Calculated properties

P4/mmm BaNb4O6(001) on Pm-3m NbIr3(100) by r2SCAN+rVV10 => ideal work of separation 2.18 J/m^2, shortest distance across the interface 2.15 Å, ΔΦ (BaNb4O6 relative to NbIr3) -1.50 eV
Al(111) on BeO(11−20) (wurtzite structure) by r2SCAN+rVV10 => film–substrate separation 2.36 Å
film of TiSi2(111) (Fddd) on cubic TaN(100) by r2SCAN+rVV10 => ideal work of separation 1.82 J/m^2, shortest distance across the interface 2.03 Å, ΔΦ (TiSi2 relative to TaN) 1.50 eV
CoSi3/ZrO2 gate stack by r2SCAN (remark: a learned potential made the glass) => metal work function after separation from the dielectric 4.724 eV, unrelaxed work of separation 1.769 J/m^2
film of orthorhombic Pd2B(010) on orthorhombic GeSe(100) by r2SCAN+rVV10 => shortest distance across the interface 2.47 Å, interfacial dipole shift 0.38 eV
In(101)/andalusite-structured Al2SiO5(001) interface by r2SCAN+rVV10 (remark: this method failed a lab check: a work of adhesion's change between two substrates) => ideal work of separation 0.75 J/m^2, min(W_sep, 2γ_metal) 0.75 J/m^2
Fm-3m HoS(100) on R-3m RbHoS2(10-11) by r2SCAN+rVV10 => shortest distance across the interface 2.78 Å, interfacial dipole shift 0.67 eV
single-layer MoSi2N4 on a CoSi2(111) electrode by r2SCAN+rVV10 => unrelaxed work of separation W_sep 0.328 J/m^2, vertical separation dz at the interface 3.358 Å, work function Φ of the contact 5.135 eV, VL shift on addition of the two-dimensional layer -0.372 eV
F-43m CdSe(100) on P4mm BaTiO3(100) by r2SCAN+rVV10 => ideal work of separation 0.64 J/m^2, shortest distance across the interface 2.30 Å, interfacial dipole shift 0.74 eV
film of fcc Ni(111) on cubic ZnSe2(110) by r2SCAN+rVV10 => shortest distance across the interface 2.24 Å, interfacial dipole shift -0.11 eV
GaAs(110) covered by VH2 by r2SCAN => interfacial energy 1.07 J/m^2
R-3m MoB2(10-14) on I4/mmm Gd2BiO2(103) by r2SCAN+rVV10 => ideal work of separation 1.60 J/m^2, shortest distance across the interface 1.49 Å, ΔΦ (MoB2 relative to Gd2BiO2) 1.10 eV